Simulation summary

formula & space group & case & method & strain normal to the (110) plane [%] \\
\hline
tetragonal KNaO$_{6}$Ta$_{2}$ & P4/mmm, #123 & biaxial ε$_{∥}$ = +1.2%, (110) plane & DFT-PBE & -0.817 \\
tetragonal Co$_{2}$NiSi$_{6}$ & I4/mmm, #139 & biaxial ε$_{∥}$ = +1.6%, (110) plane & DFT-PBE & -1.807 \\
rutile CrO$_{2}$ & - & biaxial ε$_{∥}$ = -2.4%, (110) plane & DFT-PBEsol & 1.058 \\
tetragonal Ga$_{2}$Pd$_{2}$Sm & I4/mmm, #139 & biaxial ε$_{∥}$ = -1%, (110) plane & DFT (LDA) & 1.477 \\
γ-TiCu & P4/nmm & -0.75% biaxial strain in the (110) plane & DFT-PBEsol & 0.556 \\
tetragonal IrO$_{4}$Ru & P$\bar{4}$2$_{1}$m, #113 & biaxial ε$_{∥}$ = +1.5%, (110) plane & DFT-r2SCAN & -0.738 \\
tetragonal GaLaO$_{4}$Sr & I4mm, #107 & biaxial ε$_{∥}$ = +1.5%, (110) plane & DFT-PBEsol & -1.197 \\
Co2Ni3Cu3 & P4mm & +2% biaxial strain in the (110) plane & DFT-PBEsol & -2.735 \\
GeS$_{2}$-II & - & biaxial ε$_{∥}$ = -1%, (110) plane & DFT-PBEsol & 1.083 \\
tetragonal Ba$_{2}$FeNbO$_{6}$ & P4/mmm, #123 & biaxial ε$_{∥}$ = -0.8%, (110) plane & DFT-PBEsol & 0.476 \\
TaVTe8 & P422 & +3.6% biaxial strain in the (110) plane & DFT-PBE & -1.315 \\
Cu6TaNbTe8 & P-42m & -0.8% biaxial strain in the (110) plane & DFT-PBEsol & 0.499 \\